Formula	Space group	System	measured	Method	Remark	Result
HfSiC2	P63mc	-	-	PBE	-	volume 13.3 Å³ per atom
orthorhombic SnGaCa2	Amm2	neutral Ga vacancy defect, vs. pure elements, 28 atoms/cell	-	PBE	doubtful: it includes the strain energy of another functional's geometry	formation energy 1.31 eV
beta-GaInO3(100) slab	-	12.7-Å-thick slab	-	PBE	doubtful: it includes the strain energy of another functional's geometry	surface energy 0.45 J/m²
trigonal antimony triiodide	-	-	band gap 2.3 eV	HSE06	-	computed smallest direct gap 2.574 eV
orthorhombic Mo3WTa2(010) slab	Amm2	4.6-Å-thick slab	-	PET-MAD-S 1.6 (machine-learned potential)	-	surface energy 2.81 J/m²
monoclinic In3PAsSb	Cm	S atom occupying a Sb lattice site, with 16.7% sulfur	-	LDA	-	computed gap between filled and empty levels 0.000 eV
monoclinic Hf3SSe5	Cm	ultrathin sheet, 3-layer	-	PBE+D3(BJ)	-	cleavage energy 0.46 J/m²
Sc3YGaN5	Cmcm	-	-	PBEsol	doubtful: the gap is so narrow that the bands may be crossed or inverted	computed band gap 0.10 eV